Calculated properties

Task: estimate the GGA-PBEsol result for a sheet of WSeTe (remark: doubtful).
Answer: ionization energy 5.33 eV

Task: estimate the LDA+U result for a sheet of CrMoO6 (remark: doubtful).
Answer: ionization energy 8.73 eV

Q: What does PBEsol+SOC give for a two-dimensional structure of GST124 (GeSb2Te4) (+1% uniaxial strain along the shortest lattice vector)?
A: The ionization energy is 4.96 eV.

Task: estimate the DFT-LDA result for a two-dimensional structure of BiSbS3 (remark: doubtful).
Answer: ionization energy 6.18 eV

Q: What does HSE06@PBE give for a two-dimensional structure of ordered GeS0.25Se0.25Te0.5?
A: The ionization energy is 4.34 eV.

Task: estimate the GGA-PBEsol result for a two-dimensional structure of HgPbSe2 (+1.5% equibiaxial in-plane strain) (remark: doubtful).
Answer: ionization energy 5.97 eV

Q: What does r²SCAN give for a sheet of In4Te2SeS (remark: doubtful)?
A: The ionization energy is 5.45 eV.

Task: estimate the optB88-vdW result for a two-dimensional structure of MoSeTe (remark: doubtful).
Answer: ionization energy 3.48 eV

Task: estimate the GGA-PBEsol result for a two-dimensional structure of germanium phosphide (GeP).
Answer: ionization energy 5.64 eV

Q: What does MS2 give for a two-dimensional structure of gallium telluride (GaTe) (constrained to the GaSe lattice)?
A: The ionization energy is 4.52 eV.

Q: What does HSEsol give for a two-dimensional structure of Bi2SeTe2?
A: The ionization energy is 5.86 eV.

Q: What does HSE give for a two-dimensional structure of ordered W0.5Mo0.5O3 (+2% equibiaxial in-plane strain) (remark: doubtful)?
A: The ionization energy is 9.45 eV.